First-principles data

BLYP run on LaAuZnAl₂ (space group I4̄m2, no. 119) finished: average DOS within approximately ±0.2 eV of the Fermi level = 0.443 states/eV per atom
r2SCAN meta-GGA run on BeAg2SiS4 (space group I-42m) (remark: doubtful) finished: hole eff. mass (directional harmonic avg.) = 1.197 m_e
r2SCAN+SOC run on MoW3 (space group Immm), -2% biaxial strain in the (010) plane finished: computed band gap Eg = 0.00 eV
r2SCAN-L run on Mg2ZnCdSe4 (space group Cm) finished: cell volume per atom = 25.9 A^3/atom
r2SCAN+rVV10 run on Zn₂SbBr (space group I4̄2d, no. 122) finished: cell volume per atom = 27.8 A^3/atom
PBE0 run on ordered Sc₀.₈₇₅Ga₀.₁₂₅N (space group P4/mmm, no. 123), using the Sc₇InN₈ cell parameters finished: computed band gap Eg = 1.77 eV
HSE06 hybrid DFT run on CrPdNi₄ (space group F4̄3m, no. 216) (remark: not the ground state) finished: cell volume per atom = 12.6 A^3/atom
GGA-PBEsol run on MgY₂Al (space group Immm, no. 71) finished: average DOS within approximately ±0.4 eV of the Fermi level = 0.625 states/eV per atom